Simulation summary

1. amorphous In-Ga-Zn oxide (In:Ga:Zn = 1:1:4), In atom (bonded to 5 O; 3.69 Å from the defect) at an O vacancy holding two H (charge 0; as two H on metals; the missing O was bonded to 2 Ga and 1 Zn; nearest metals Zn at 1.9 Å, Ga at 1.9 Å, Ga at 2.1 Å, Ga at 3.0 Å and Ga at 3.1 Å): r2SCAN (remark: not checked against measurements; a learned potential made the glass; includes a lasting rearrangement of the glass; with the core hole its sign may differ) initial-state In 1s core-level shift (CLS) from the mean In binding energy in the defect-free film -0.39 eV, initial-state contribution to the In 1s binding energy shift, referenced to the same atom with no defect present 0.19 eV
2. reaction Rh(cod)Cp(g) + 29 N2O(g) → Rh(s) + 13 CO2(g) + 11/2 H2(g) + 29 N2(g) + 3 H2O(g), cod: 1,5-cyclooctadiene: optB88-vdW//rev-vdW-DF2 (remark: this method missed its lab check, putting depositions too far uphill) electronic energy change of the reaction, ΔE -69.26 eV, Gibbs free energy of reaction at 200 °C and 1 bar partial pressure of each gas -85.78 eV, Gibbs free energy of reaction at 300 °C and 1 bar partial pressure of each gas -88.75 eV, Gibbs free energy of reaction at 400 °C and 1 bar partial pressure of each gas -91.78 eV
3. SiCl2F adsorbed on the (10-12) facet of TaSi2 with Si as the terminating layer: rev-vdW-DF2 Bader charge on the adsorbate (net) -0.46 e, ΔΦ_ads at an area of 1.53 nm² per adsorbate 0.58 eV, maximum harmonic vibrational wavenumber of the adsorbate 806 cm⁻¹
4. a-Si3N4 slab terminated by NH2 (4.3 nm⁻²) and NH (4.3 nm⁻²), reaction N-H* + Ru(EtCp)2 → N-Ru(EtCp)* + EtCpH (Ru(EtCp)2 = bis(ethylcyclopentadienyl)ruthenium) at a full inhibitor layer of HCOOH (bound by HCOOH + NH2* → CHO2* + NH3; 4.3 per nm²), 1.16 nm² cell: r²SCAN+rVV10 (remark: one patch of a glass that a learned potential made; the slab has a lower form) q_B(reacting N, TS) from Bader charge analysis -1.98 e, q_B(reacting H, TS) from Bader charge analysis 0.13 e, q_B(reacting Ru, TS) from Bader charge analysis 0.76 e, q_B(reacting C, TS) from Bader charge analysis -0.16 e
5. SnH⁻ + SiH3 dissociation channel of gas-phase SnH(SiH3)⁻: ωB97M-V//ωB97X-D3(BJ) (remark: not checked against measurements) dissociation energy (T = 0 K) 2.66 eV
6. Hf on Ga's site with added H near the interface of amorphous Al2O3 on amorphous InGaZnO4, 3.8 Å into the amorphous InGaZnO4 from interface 1: HSE06 (remark: one site in one model; shallow levels aren't counted; includes a wider rearrangement of the stack) stable defect charge from VBM to CBM of amorphous InGaZnO4 2 e
7. substitutional defect Sn_W in an unsupported 2H-WS2 sheet one monolayer thick: HSE06 (remark: the spin is unsure; such sites, shapes and spins missed their lab check) total magnetic moment (spin only) in charge state +1 3 Bohr magnetons, total magnetic moment (spin only) in charge state 0 2 Bohr magnetons
8. amorphous multicomponent oxide with In, Ga and Zn cations in a mole ratio of 5:1:3, O atom (bonded to 1 In and 3 Zn at 1.90 to 2.21 Å), defect-free, quenched sample 1: r²SCAN with semicore states (remark: such values missed their lab check; a learned potential made the glass) C_Q(¹⁷O) -2.52 MHz